DFT results

## monoclinic InBiS$_2$ (#11)
PET-OMAD-S (machine-learned potential) results
formation energy: -0.4 eV/atom

## tetragonal Zr$_2$MoAu (#123)
optB88-vdW results
remark: doubtful: it includes the strain energy of another functional's geometry
formation energy: -0.4 eV/atom

## tetragonal RuCuAl$_3$ (#107)
BLYP results
remark: doubtful: it includes the strain energy of another functional's geometry
formation energy: -0.4 eV/atom

## trigonal HfSn$_4$Se$_{10}$ (#164)
rVV10 results
formation energy: -0.5 eV/atom

## trigonal ScRu$_3$Sn$_2$ (#164)
MACE-MPA-0 (machine-learned potential) results
formation energy: -0.4 eV/atom

## orthorhombic Sr$_2$Cu$_2$Zn (#71)
hybrid DFT (HSE06) results
remark: doubtful: it includes the strain energy of another functional's geometry
formation energy: -0.1 eV/atom

## Rb2CuAuI2Br4 (Fmmm)
DFT (LDA) results
remark: doubtful: it includes the strain energy of another functional's geometry
formation energy: -1.0 eV/atom

## trigonal Ba$_3$SrIr$_2$O$_9$ (#164)
DFT (r2SCAN) results
formation energy: -2.1 eV/atom

## trigonal MgYAl$_4$ (#164)
DFT (LDA) results
remark: doubtful: it includes the strain energy of another functional's geometry
formation energy: -0.3 eV/atom

## monoclinic Bi$_2$Sb$_4$SeTe$_8$ (#12), 2D sheet, 1L
rVV10 results
formation energy: -0.1 eV/atom

## tetragonal Ca$_3$PBr$_2$Cl (#123)
PET-OMAD-S (machine-learned potential) results
formation energy: -1.9 eV/atom

## orthorhombic Ca$_2$Pt$_2$SiGe$_5$ (#38)
DFT (r2SCAN) results
formation energy: -0.6 eV/atom